Simulation summary

DFT (r2SCAN) gives the neutral platinum vacancy (V_Pt) in Pt3Sb2 (space group Ibam) a vacancy-induced change in total magnetic moment of 0.00 μ_B.
DFT (r2SCAN) gives Co16Si7BP8 (space group P1) a total magnetic moment per atom of 0.00 μB per atom.
DFT (r2SCAN) predicts that Ba2LaReO6 (space group C2/m) has a shear modulus of elasticity of 43 GPa and a modulus of elasticity in tension of 117 GPa.
r²SCAN+rVV10 gives a (013)-oriented surface of Ac2GaN3 (space group Pnma) an electron affinity Eea calculated with a semilocal XC functional of 2.13 eV and an ionisation potential from a semi-local functional of 3.12 eV.
DFT (r2SCAN) gives RbK3Lu3HfO7N (space group Pmn21) a V/N of 15.3 A^3/atom.
hybrid DFT (HSE06) predicts that TlAlAs2 (space group I-42d) has a calculated minimum vertical gap between the valence and conduction bands of 0.65 eV and a calculated E_gap with SO coupling of 0.55 eV.
DFT (r2SCAN) gives Mn2Fe3Zn (space group P4/mmm) an E_form of 0.02 eV/atom.
r²SCAN+rVV10 predicts that a (010)-oriented surface of MgBe2S3 (space group Cmc21) has a surface energy of 0.72 J/m^2.
DFT (r2SCAN) predicts that CaLaNiN (space group Cmcm) has an E_form of -0.76 eV/atom.
DFT (r2SCAN) predicts that a (0001)-oriented surface of MAX-phase Mn2GaC (remark: on the Mn side of (0001), next to Mn) has a kinetic barrier to dissociative adsorption of N2 gas with the r2SCAN meta-GGA of 1.46 eV, a DFT-r2SCAN reaction barrier for N2 dissociation from the adsorbed molecular precursor of 2.14 eV, a r2SCAN transition-state energy for N2 dissociation of 1.460 eV and an EFS(N2 dissociation, adjacent fragments, r²SCAN) of -0.49 eV.
DFT (r2SCAN) predicts that a (001)-oriented surface of Ba4MnRh4Cu (space group P2/m) has a surface energy of 0.21 J/m^2.
DFT (r2SCAN) gives the (11-23) surface of LiIrPd3Zn3 (space group R-3m) a surface energy of 1.73 J/m^2.
DFT-PBEsol predicts that LiCa2Ge3 (space group Pnnm) has a mass per unit volume of 3.88 g cm⁻³ and a D(EF) of 0.18 per eV per atom.
DFT (r2SCAN) gives SrLaV2O6 (space group Fm-3m) a mass per unit volume of 6.09 g cm⁻³, a decomposition energy ΔEd (compound minus competing phases) of 7 meV atom⁻¹, a cohesive energy of 6.38 eV/atom and a D(EF) of 0.31 per eV per atom.
DFT (r2SCAN) gives a (21-34)-oriented surface of KTlO2 (space group R-3m) a surface energy of 0.59 J/m^2.
DFT (r2SCAN) predicts that CaMgTiO4 (space group Pnma) has a V/N of 13.1 A^3/atom.
r²SCAN+U gives the (001) surface of Al3VO6 (space group Pc) a surface energy of 1.64 J/m^2.
derived from HSE06, and from the study of doping limits (r²SCAN, against HSE06's band edges) predicts that NaSbS2 (space group R-3) has a Fermi energy range ΔEF between the two doping limits of 0.62 eV.
r²SCAN+rVV10 gives Ta13W6Pb (space group Cmcm) a V/N of 17.8 A^3/atom.
hybrid DFT (HSE06) gives AlSbTe3 (space group R3m) a calculated band gap Eg of 0.99 eV.
hybrid DFT (HSE06) predicts that BiCuPtS3 (space group P212121) has a calculated minimum vertical gap between the valence and conduction bands of 1.46 eV, a calculated E_gap with SO coupling of 1.15 eV, a mass per unit volume of 7.59 g cm⁻³ and a decomposition energy ΔEd (compound minus competing phases) of -26 meV atom⁻¹.
DFT (r2SCAN) gives HfZr3CN3 (space group Pm-3m) a mass per unit volume of 8.62 g cm⁻³, a decomposition energy ΔEd (compound minus competing phases) of 30 meV atom⁻¹, a cohesive energy of 7.40 eV/atom and a D(EF) of 0.29 per eV per atom.
DFT (r2SCAN) predicts that LuMnN (space group P4/nmm) has a maximum on-site magnetic moment of 3.79 μ_B, a magnetic polarization J of 0.00 T, a magnitude of the spin polarisation of the Fermi-level density of states of 37 % and an energy gain of the FM state over the most stable alternative spin configuration of -215 meV per magnetic atom.
revTPSS gives NiZnAs (space group F-43m) a mass per unit volume of 7.55 g cm⁻³ and a D(EF) of 0.39 per eV per atom.
r²SCAN+rVV10 gives PdGa15O17F15 (space group P2) a total magnetic moment per atom of 0.00 μB per atom.
DFT (r2SCAN) gives Ca4Al6O12(O2) (space group Fmm2) a hole self-trapping energy of 1.46 eV, a self-trapped hole level depth of 2.94 eV and an O-centered hole polaron level depth of 2.94 eV.
r²SCAN+rVV10 gives a (010)-oriented surface of BiScO4 (space group Cmmm) an ionisation potential from a semi-local functional of 7.76 eV and an electron affinity Eea calculated with a semilocal XC functional of 6.99 eV.
r²SCAN+U gives α-Fe2O3 (space group R-3c) an overpotential for water oxidation to O₂ of 1.10 V, a ΔG_O* − ΔG_OH* of 2.33 eV, a Gibbs free energy of OH adsorption of 1.59 eV and an abs(ΔG_O* − ΔG_OH* − 1.6 eV) of 0.73 eV.
r²SCAN+rVV10 gives a (111)-oriented surface of Cu2CdSn3S8 (space group P4332) a surface energy of 0.61 J/m^2.
DFT-PBEsol predicts that the (11-2) surface of ZrGe7O16 (space group C2) has a surface energy of 0.83 J/m^2.
hybrid DFT (HSE06) gives LiCdGaS3 (space group Cc) a calculated minimum vertical gap between the valence and conduction bands of 3.50 eV.
DFT (r2SCAN) predicts that K4W3O10 (space group I4/mmm) has a V/N of 13.2 A^3/atom.